Computed values

Within rev-vdW-DF2//r²SCAN+rVV10, tetrakis(dimethylamido)hafnium adsorbed on a full inhibitor layer of bis(dimethylamino)dimethylsilane (bound by SiMe2(NMe2)2 + H* → SiC4H12N* + C2H7N; 1.7 per nm²), less one molecule per cell, on amorphous HfO2 with 6.7 OH per nm² (1.19 nm² cell) (remark: not checked against measurements; one patch of a glass that a learned potential made) is found to have an energy of molecular adsorption, with negative values meaning bound of -1.22 eV. Within ωB97M-V//r²SCAN+rVV10, Mo(CO)6 adsorbed on a full inhibitor layer of butylamine (bound by BuNH2 + OH* → C4H10N* + H2O; 3.6 per nm²) on amorphous Al2O3 surface with an OH density of 7.2 nm⁻² (surface cell area 1.11 nm²) (remark: not checked against measurements; one patch of a glass that a learned potential made; the slab has a lower form) is found to have an energy of molecular adsorption, with negative values meaning bound of -0.63 eV. Bis(ethylcyclopentadienyl)ruthenium adsorbed on a full inhibitor layer of hexanethiol (bound by HexSH → C6H13S* + ½ H2; 5.7 per nm²), less one molecule per cell, on bare Ru(0001) (1.57 nm² cell) was studied in rev-vdW-DF2//r²SCAN+rVV10 (remark: not checked against measurements), where its energy of molecular adsorption, with negative values meaning bound equals -0.50 eV. Within optB88-vdW//r²SCAN+rVV10, pentakis(dimethylamido)tantalum adsorbed on a full inhibitor layer of acetylacetone (enol) (bound by Hacac → C5H7O2* + ½ H2; 2.7 per nm²) on bare Cu(111) surface (surface cell area 1.48 nm²) (remark: not checked against measurements) is found to have an energy of molecular adsorption, with negative values meaning bound of -0.88 eV. Tris(acetylacetonato)ruthenium adsorbed on a full inhibitor layer of bis(dimethylamino)dimethylsilane (bound by SiMe2(NMe2)2 + H* → SiC4H12N* + C2H7N; 2.1 per nm²) on amorphous SiO2 surface with an OH density of 4.1 nm⁻² (surface cell area 1.45 nm²) was studied in rev-vdW-DF2//r²SCAN+rVV10 (remark: not checked against measurements; crowded by its periodic images; one patch of a glass that a learned potential made; the slab has a lower form), where its energy of molecular adsorption, with negative values meaning bound equals -0.82 eV. H2 adsorbed on β-Si3N4(0001) with 6.0 OH and 6.0 NH per nm², carrying the product of O-H* + Ru(tmm)(CO)3 → O-Ru(CO)3(tmm·H)* (surface cell area 1.50 nm²) was studied in ωB97M-V//r²SCAN+rVV10 (remark: not checked against measurements; the slab has a lower form), where its energy of molecular adsorption, with negative values meaning bound equals -0.09 eV. Bis(tert-butylimido)bis(dimethylamido)molybdenum adsorbed on a full inhibitor layer of butylphosphonic acid (bound by BuPO3H2 → PC4H10O3* + ½ H2; 5.6 per nm²), less one molecule per cell, on bare (100) face of TiN (surface cell area 1.78 nm²) was studied in optB88-vdW//r²SCAN+rVV10 (remark: not checked against measurements), where its energy of molecular adsorption, with negative values meaning bound equals -1.06 eV. Within rev-vdW-DF2//r²SCAN+rVV10, HfCl4 adsorbed on a full inhibitor layer of p-toluidine (bound by toluidine → C7H8N* + ½ H2; 2.0 per nm²) on bare W(110) (1.48 nm² cell) (remark: not checked against measurements) is found to have an energy of molecular adsorption, with negative values meaning bound of -1.16 eV. Within r²SCAN+rVV10, bis(ethylbenzene)molybdenum adsorbed on a full inhibitor layer of acetylacetone (enol) (bound by Hacac → C5H7O2* + ½ H2; 3.3 per nm²), less one molecule per cell, on bare Mo(110) surface (surface cell area 1.54 nm²) (remark: not checked against measurements) is found to have an energy of molecular adsorption, with negative values meaning bound of -0.94 eV. Within r²SCAN+rVV10, Hf(NO3)4 adsorbed on hydroxylated ZrO2(-111) in the monoclinic phase, with 4.5 bridging OH/nm² (surface cell area 1.33 nm²) (remark: not checked against measurements; includes a rearrangement of the surface; the adsorbed molecule has a nearly broken bond) is found to have an energy of molecular adsorption, with negative values meaning bound of -3.73 eV. Within r²SCAN+rVV10, HfCl4 adsorbed on a full inhibitor layer of butanethiol (bound by BuSH + OH* → C4H9S* + H2O; 3.1 per nm²) on amorphous Ta2O5 surface with an OH density of 4.7 nm⁻² (surface cell area 1.27 nm²) (remark: not checked against measurements; one patch of a glass that a learned potential made; the slab has a lower form) is found to have an energy of molecular adsorption, with negative values meaning bound of -1.55 eV.